nitrided SiO2 layer on the basal faces of 4H-SiC, O atom (bonded to 2 Si at 1.59 to 1.60 Å with an angle of 138°; 4.8 Å from the defect's centre; 5.1 Å into the amorphous SiO2 from the interface at the Si face (0001) of 4H-SiC) at an O vacancy (charge 0; 2.3 Å into the amorphous SiO2 from the interface at the C face (000-1) of 4H-SiC) in a stack
functional: HSE06 ΔSCF
remark: atoms' shifts narrowly missed their lab check; one small model of the interface
O 1s binding energy shift with respect to the same atom without the defect: -0.01 eV

hydroxylated α-cristobalite SiO2(101) (single silanols, 4.9 OH/nm²), reaction O-Ta(OEt)4* + H2O → O-Ta(OH)(OEt)3* + EtOH (co-reactant's ligand exchange; following O-H* + Ta(OEt)5 → O-Ta(OEt)4* + EtOH; the grafted Ta is bonded to one O and one OH of the surface), simulation cell of area 1.63 nm²
functional: transition-state theory on r2SCAN+rVV10
remark: this method missed its lab check on barriers; the products lie above the transition state
log10 k for the surface reaction of the adsorbed reactant (k in s⁻¹, 100 °C): 9.2
log10 k for the surface reaction of the adsorbed reactant (k in s⁻¹, 200 °C): 9.9
log10 k for the surface reaction of the adsorbed reactant (k in s⁻¹, 300 °C): 10.3
log10 k for the surface reaction of the adsorbed reactant (k in s⁻¹, 400 °C): 10.6